isolated neutral O–O atom pair, lowest electronic state found, head-on collision, by centre-of-mass energy by scalar-relativistic CCSD(T) (remark: not checked against measurements) -> classical turning point at 1 eV 0.932 Å, classical turning point at 3 eV 0.903 Å, classical turning point at 10 eV 0.832 Å, classical turning point at 1000 eV 0.2492 Å, classical turning point at 3000 eV 0.1376 Å
β-silicon nitride, C atom occupying a Si lattice site paired with a C atom occupying a Si lattice site (C_Si–C_Si), charge -1, spin 1/2, about C1 symmetry, nucleus: Si with 4 N at 1.73 to 1.78 Å, 2.99 Å from the atom with the most spin by DFT-HSE06 (remark: this charge is never the stable one; the isotropic part lacks core polarization) -> smallest-magnitude principal value of the ²⁹Si hyperfine tensor -38.3 MHz, intermediate-magnitude principal value of the ²⁹Si hyperfine tensor -38.6 MHz, silicon-29 hyperfine interaction along the principal axis of strongest coupling -46.5 MHz
reaction Rh(EtCp)(cod)* → Rh(cyclo[CCH2CH2CHCHCH2CH2CH])(EtCp)* + H* on Rh(211), cod: 1,5-cyclooctadiene by harmonic transition-state theory on optB88-vdW//rev-vdW-DF2 (remark: the same calculation in rev-vdW-DF2 missed its lab check on barriers) -> log₁₀ of the forward rate constant kf (s⁻¹) at 200 °C 8.1, log₁₀ of the forward rate constant kf (s⁻¹) at 300 °C 8.9, log₁₀ of the forward rate constant kf (s⁻¹) at 400 °C 9.5, base-10 logarithm of the per-site reverse rate constant in s⁻¹ at 300 °C and unit coverages 3.4, log10 of the reactive sticking probability at 300 °C 0.0
amorphous In-Ga-O with In:Ga = 1:5, In atom (neighbours O at 2.08, 2.11, 2.15, 2.19 and 2.44 Å; nearest metal Ga at 3.15 Å; 4.59 Å from the defect) at an O vacancy (charge +1; the missing O was bonded to 4 Ga; nearest metals Ga at 1.9 Å, Ga at 2.1 Å, Ga at 2.4 Å, Ga at 2.4 Å and Ga at 3.2 Å) by DFT-r2SCAN (remark: a learned potential made the glass; this form is never the stable one in HSE06) -> s-channel spin population in the atom's projector augmented-wave sphere 0.008 electrons, p-projected spin density integrated over the atomic PAW sphere 0.003 electrons, atomic d spin population ρd within the PAW radius 0.001 electrons
splitting of surface-bound Ta(NH₂)(HI) into surface-bound Ta(NH₂) and HI on the nitrogen-terminated (101̄1) face of the epsilon phase of TaN by harmonic transition-state theory on RPBE//rev-vdW-DF2 -> log₁₀ of the forward rate constant kf (s⁻¹) at 200 °C 11.1, log₁₀ of the forward rate constant kf (s⁻¹) at 300 °C 11.6, log₁₀ of the forward rate constant kf (s⁻¹) at 400 °C 11.9, base-10 logarithm of the per-site reverse rate constant in s⁻¹ at 300 °C and unit coverages 10.9
VO₂F₃²⁻ (aq), trigonal bipyramidal, singlet by ωB97M-V/SMD//B3LYP-D4 with no outer waters -> V IAO atomic charge 1.51 e, average IAO charge per F ligand -0.68 e, average oxo ligand charge (IAO) -0.74 e
anatase TiO₂ (101) (bulk I41/amd, free-standing slab, 3 cation layers), bare by HSE06 on r2SCAN+rVV10 geometries (remark: not checked against measurements; the k-mesh can miss a band edge) -> average ionization potential of the two surfaces 8.54 eV, depth of the conduction band minimum below the vacuum level, averaged over both faces 4.48 eV, calculated VBM–CBM gap (counting any surface states) 4.1 eV
amorphous Ga-Zn-O with Ga:Zn = 1:2, Zn atom (neighbours O at 1.87, 1.93 and 1.94 Å; nearest metal Ga at 2.79 Å; 1.6 Å from the defect) at an O vacancy (charge +1; the missing O was bonded to 1 Ga and 2 Zn; nearest metals Zn at 1.6 Å, Ga at 1.8 Å, Zn at 2.4 Å, Ga at 3.2 Å and Zn at 3.4 Å) by DFT-r2SCAN (remark: not checked against measurements; a learned potential made the glass; the isotropic part lacks core polarization; this form is never the stable one in HSE06) -> contact hyperfine coupling to the Zn-67 nucleus 94.0 MHz, ⁶⁷Zn hyperfine principal value (smallest in magnitude) 82.0 MHz, ⁶⁷Zn HFC tensor principal value of intermediate magnitude 86.0 MHz, principal value of A(⁶⁷Zn) with the largest magnitude 114 MHz
dissociative ionization of gas-phase HfCl₂(NH₂) by electron impact to give HfCl(NH₂)⁺ + Cl + 2e⁻ by r2SCAN-D4//ωB97X-D3(BJ) (remark: not checked against measurements) -> 0 K thermochemical threshold energy 12.19 eV
reaction W(CO)(N₂)(g) + e⁻ → W(CO)(g) + N₂⁺(g) + 2e⁻ by ωB97M-V//ωB97X-D3(BJ) (remark: not checked against measurements; unsure, as CCSD(T) disagrees; a ground state's spin is unsure) -> 0 K thermochemical threshold energy 16.68 eV
SiCl₄* → SiCl₃* + Cl* on N-precovered, Si-terminated tetragonal MoSi₂(112) (7.3 N/nm²), 1.24 nm² cell by harmonic transition-state theory on optB88-vdW//rev-vdW-DF2 (remark: the same calculation in rev-vdW-DF2 missed its lab check on clean surfaces' barriers; the surface itself rearranges; the layer has a lower arrangement that the search missed; may include a further rebuilding of the surface) -> log₁₀ of the forward rate constant kf (s⁻¹) at 200 °C 4.8, log₁₀ of the forward rate constant kf (s⁻¹) at 300 °C 6.1, log₁₀ of the forward rate constant kf (s⁻¹) at 400 °C 7.0
OH-terminated amorphous Al₂O₃ (7.2 OH nm⁻²), reaction Mo(cht)(CO)3 → Mo(cht)(CO)2* + CO (Mo(cht)(CO)3 = tricarbonyl(cycloheptatriene)molybdenum) at a full inhibitor layer of acetic acid (bound by AcOH + OH* → C2H3O2* + H2O; 5.4 per nm²), less one molecule per cell,, 1.11 nm² cell by r2SCAN+rVV10 (remark: a spectator ligand has slipped on or left its metal; one patch of a glass that a learned potential made; the reference layer relaxed to a lower form; the slab has a lower form) -> atoms-in-molecules (AIM) charge of the reacting O atom at the transition state -1.70 e, atoms-in-molecules (AIM) charge of the reacting Mo atom at the transition state 1.41 e, atoms-in-molecules (AIM) charge of the reacting C atom at the transition state 1.13 e
amorphous In-Ga-Zn oxide (In:Ga:Zn = 1:3:2), O atom (bonded to 3 Ga and 1 Zn at 1.88 to 2.21 Å), defect-free, quenched sample 7 by HSE06 on r2SCAN geometries (remark: such values missed their lab check; a learned potential made the glass) -> ¹⁷O QCC (C_Q) -2.52 MHz
interfacial Ti in the Cu(111)/Al₂O₃(0001) coincidence interface (alpha polymorph of Al₂O₃, O-terminated), one solute atom per 0.72 nm², matched at 13:4 surface cells, rotated by 13.9°, Al2O3 strained by -4.2% and -4.2% by DFT-r2SCAN (remark: not checked against measurements; an idealized interface, with no sites tried inside the Al2O3; a lower, rearranged form isn't counted; the host has moments that may be an artifact; the conductor would break within itself first; the fracture surfaces are metastable; the bare oxygen-rich face may have a lower form) -> E_seg^FS, solute from a bulk substitutional site in Cu to the Cu fracture surface (negative = binding) -0.19 eV
amorphous multicomponent oxide with In, Ga and Zn cations in a mole ratio of 1:1:2, O atom (bonded to 1 In and 2 Zn at 1.91 to 2.04 Å), defect-free, quenched sample 2 by LAK on r2SCAN geometries (remark: such values missed their lab check; a learned potential made the glass) -> ¹⁷O QCC (C_Q) -2.24 MHz
bixbyite indium(III) oxide in Ia3̄, F interstitial (Fᵢ), in its lowest form at each charge by HSEsol (remark: not checked against measurements) -> relaxation volume of the defect with charge -1, electron chemical potential at the VBM 6.3 Å³, relaxation volume (charge state -1, electron reservoir at the CBM) 0.7 Å³, sensitivity of the defect formation energy to biaxial tensile strain in the (001) plane, charge state -1, electron chemical potential at the VBM -71 meV/%, rate of change of the formation energy with uniaxial-stress tensile strain along [110], q = -1, Fermi energy at the valence band edge, lowest value over orientations -41 meV/%, maximum strain derivative of the defect formation energy over orientations, uniaxial tension along [110], charge state -1, Fermi level at the VBM -7 meV/%
H-passivated Si(110) with a single H bonded to every outermost Si atom, reaction Si-H* + SiMe3(NMe2) → Si-NMe2* + SiHMe3 (SiMe3(NMe2) = (dimethylamino)trimethylsilane), 1.25 nm² cell, gas at 10 Pa by transition-state theory on r2SCAN+rVV10 (remark: this method missed its lab check on sticking probabilities; with estimated vibrations) -> log10 of the frequency factor for reaction of the adsorbed molecule in s⁻¹ at 250 °C 10.1, common logarithm of the forward reaction rate coefficient (per second, from the adsorbed state) at 250 °C -12.8
TaSi2 in P6222, Ta on Si's site paired with one Si vacancy by DFT-PBEsol (remark: not checked against measurements) -> pairing energy (Si vacancy and Ta on Si's site, positive if bound) 1.38 eV
amorphous multicomponent oxide with In, Ga and Zn cations in a mole ratio of 5:1:6, O atom (bonded to 3 In and 1 Zn; 3.88 Å from the defect) at interstitial H (charge -1; as a hydroxyl; nearest metals Zn at 2.4 Å, Zn at 2.5 Å, In at 2.7 Å, Zn at 2.9 Å and Zn at 3.3 Å) by DFT-r2SCAN (remark: not checked against measurements; a learned potential made the glass; it may ionize in a larger cell; metals trap two of the electrons, and in HSE06 such forms are almost never as stable as charge +1; without the cell's charged background, about 0.2 eV higher per unit of positive charge; with the core hole its sign may differ) -> initial-state O 1s binding energy relative to the average for oxygen in the defect-free film 0.41 eV, initial-state O 1s core-level binding energy shift relative to the same atom in the defect-free structure 0.07 eV
amorphous InGaZnO₄ (a-InGaZnO₄), O atom (bonded to 1 In, 1 Ga and 2 Zn; 3.15 Å from the defect) at an O vacancy holding two H (charge 0; as two H on metals; the missing O was bonded to 1 Ga and 2 Zn; nearest metals Zn at 1.5 Å, Zn at 2.7 Å, Zn at 2.8 Å, Zn at 3.5 Å and Ga at 3.5 Å) by HSE06 on r2SCAN geometries (remark: such values missed their lab check; a learned potential made the glass; the structure isn't a minimum in HSE06; includes a lasting rearrangement of the glass) -> ¹⁷O QCC (C_Q) 4.68 MHz
ML MoS₂, one impact of a neutral 5 eV H atom, incident along the normal, aimed at a point 0.1 Å from the highest Mo atom, on a line that passes 1.77 Å from S at the top and 1.80 Å from S at the top, slab at 0 K, at the moment of the greatest force on the projectile by r2SCAN+rVV10 on r2SCAN geometries (remark: not checked against measurements; one trajectory, not a mean) -> PE vs. resting slab + distant projectile 4.90 eV
amorphous multicomponent oxide with In, Ga and Zn cations in a mole ratio of 4:1:1, Zn atom (with a share of the trapped electrons; neighbours O at 1.94, 1.98 and 2.02 Å; nearest metal In at 2.80 Å; 2.51 Å from the defect) at interstitial H (charge -1; as a hydroxyl; nearest metals In at 2.3 Å, Zn at 2.4 Å, In at 2.5 Å, Zn at 2.5 Å and In at 2.7 Å) by LAK on r2SCAN geometries (remark: such values missed their lab check; a learned potential made the glass; it may ionize in a larger cell; metals trap two of the electrons, and in HSE06 such forms are almost never as stable as charge +1) -> zinc-67 quadrupolar coupling C_Q 18.5 MHz, asymmetry parameter η of the electric field gradient tensor 0.12
gaseous WOCl4, name: tetrachlorooxotungsten by ωB97M-V//ωB97X-D3(BJ) -> energy of the optimised cation relative to the vertically ionised molecule -0.85 eV, E(anion, optimized) − E(anion, neutral geometry) -0.23 eV
HfO₂(1̄11) (monoclinic, clean surface), surface O atom (bonded to 3 Hf, and to Zn of the adsorbate; 0.6 Å below the adsorbate-free surface's top heavy atom) beside intact adsorbed ZnEt2, coverage 0.76 per nm² by r2SCAN on r2SCAN+rVV10 geometries -> O Bader charge (ground state) -1.35 e, q_Bader(O) with the core hole (hole charge included) -0.83 e
isolated Ne⁰–Tl⁰ atom pair, lowest electronic state found, relative to the separate atoms by scalar-relativistic MP2 (remark: not checked against measurements) -> two-body interaction energy at 0.6 Å separation 701.1 eV, two-body interaction energy at 0.7 Å separation 413.9 eV, two-body interaction energy at 0.8 Å separation 255.5 eV
gaseous Ir(EtCp)(CO)2 by PBE0-D3(BJ) -> total dipole moment 4.15 D, highest occupied molecular orbital eigenvalue, ε_HOMO -5.92 eV, calculated frontier orbital energy gap 5.21 eV, ZPE 415.8 kJ mol⁻¹, standard entropy S° at 298 K 467 J/(mol K), harmonic frequency of the strongest IR band 2069 cm⁻¹
AlN(0001) with 3/4 ML of F (1 ML = one per top-layer Al atom), surface N atom (bonded to 4 Al; 2.5 Å below the surface's top heavy atom; one of 5 alike) by HSE06 ΔSCF on r2SCAN+rVV10 geometries (remark: its lab check passed, but had no case like this; the slab has an unscreened polarization field; the slab's own field lowers the top's lines by roughly 0.55 eV against the substrate's) -> ΔEB(N 1s) relative to the substrate line -0.45 eV
N_O defect in a-In-Ga-Zn-O with a cation ratio of In:Ga:Zn = 3:1:2, at an O site originally bonded to Zn at 1.93 Å, Zn at 1.94 Å, In at 2.05 Å by DFT-r2SCAN (remark: a learned potential made the glass; not checked against measurements, and a related check on crystals missed; one site in one model) -> charge-state transition level (+/−) referenced to the VBM 0.68 eV
amorphous multicomponent oxide with In, Ga and Zn cations in a mole ratio of 3:2:1, O atom (bonded to 2 In and 2 Zn; 3.45 Å from the defect) at an O vacancy (charge 0; the missing O was bonded to 2 In, 1 Ga and 1 Zn; nearest metals Zn at 1.7 Å, Ga at 1.7 Å, In at 2.6 Å, In at 3.0 Å and In at 3.7 Å) by DFT-r2SCAN (remark: not checked against measurements; a learned potential made the glass; with the core hole its sign may differ) -> initial-state O 1s binding energy relative to the average for oxygen in the defect-free film 0.22 eV, initial-state O 1s core-level binding energy shift relative to the same atom in the defect-free structure -0.14 eV
OH-terminated amorphous SiO₂ (4.1 OH nm⁻²), reaction O-H* + Ru(acac)2(CO)2 → O-Ru(acac)(CO)2* + Hacac (Ru(acac)2(CO)2 = bis(acetylacetonato)dicarbonylruthenium), 1.45 nm² cell by HSE06-D3(BJ)//r2SCAN+rVV10 (remark: r2SCAN+rVV10 missed its lab check on barriers; an approximate top, which may be no true saddle; crowded by its periodic images; one patch of a glass that a learned potential made; the saddle may be that of another motion; the slab has a lower form) -> activation energy from the adsorbed state 0.98 eV, apparent activation energy relative to the separated reactants -0.40 eV
zinc oxide (ZnO), C atom occupying a Zn lattice site (C_Zn), charge +2, C relaxed off the site, no free-carrier scattering, 1e20 defects/cm³, averaged over directions by HSE06 (partly with r2SCAN force constants) + T-matrix and Boltzmann transport (remark: the same calculation in r2SCAN missed its lab check on dopants that give free carriers; the defect's scattering is probably a little low; rough, as an atom is too loosely held to be harmonic) -> lattice contribution to the thermal conductivity at 200 K 21.5 W/mK, lattice contribution to the thermal conductivity at 400 K 13.8 W/mK, lattice contribution to the thermal conductivity at 600 K 10.3 W/mK
BHBr* → BH* + Br* on Mo(321) by rev-vdW-DF2 -> r(B···Br) of the scissile bond in the transition structure 2.25 Å, ν‡ (magnitude of the imaginary frequency, fixed slab) 82 cm⁻¹, net charge on the adsorbate at the saddle point (Bader partitioning) -0.87 e, ZPVE correction to the forward barrier height -0.02 eV